Formula; Space group; Method; Atomic volume [Å³/atom]
delafossite palladium cobalt oxide; R-3m; rVV10; 10.8